DFT results

A neutral tin-on-chromium antisite in CrSnO₂ (space group P6₃/mmc) (32-atom supercell) was studied in r2SCAN+rVV10, where its density of electronic states g(E) within roughly 0.4 eV on either side of the Fermi level equals 0.117 states/eV per atom, its spin polarization near the Fermi level equals 3.99 %, its net magnetic moment of the simulation cell (spin only) equals 20.86 Bohr magnetons and its highest spin magnetic moment among all atomic sites equals 2.619 Bohr magnetons. A neutral aluminum vacancy defect (site 2 of 5) in InGaAl₅P₇ (space group R3m) (42-atom supercell) was studied in EV93 (remark: doubtful), where its net magnetic moment of the simulation cell (spin only) equals 1.002 Bohr magnetons and its highest spin magnetic moment among all atomic sites equals 0.086 Bohr magnetons.